AlCu₂Ru (F-43m, cubic) by PBE => minimum optical phonon frequency ω_min at the Γ point (imaginary modes negative) 165.2 cm-1
ordered Cd₀.₅Zn₀.₅O (P3m1, trigonal), under uniaxial strain of -3% in the [0001] direction, other dimensions fixed by SevenNet-l3i5 (machine-learned potential) => minimum optical phonon frequency ω_min at the Γ point (imaginary modes negative) 31.95 cm-1
cubic O₃Re, +1% uniaxial deformation along [001] by PBEsol => minimum optical phonon frequency ω_min at the Γ point (imaginary modes negative) 344.6 cm-1
Fe₃RuSi₄ (R3, rhombohedral) by PBE => minimum optical phonon frequency ω_min at the Γ point (imaginary modes negative) 185.4 cm-1
ordered Ge₀.₂₅Si₀.₇₅O₂ (Pmmm, orthorhombic) by rigid-ion Morse (force field) => minimum optical phonon frequency ω_min at the Γ point (imaginary modes negative) 166.0 cm-1
IrP4 (Immm) by LDA => minimum optical phonon frequency ω_min at the Γ point (imaginary modes negative) 118.9 cm-1
2H-Se₂W, (0001)-plane biaxial strain: +3% by PBE+D3(BJ) => minimum optical phonon frequency ω_min at the Γ point (imaginary modes negative) 24.40 cm-1
PtSiTi (Pnma, orthorhombic), +1.6% biaxial (001) strain at constant perpendicular cell length by PET-OMAD-S (machine-learned potential) => minimum optical phonon frequency ω_min at the Γ point (imaginary modes negative) 72.58 cm-1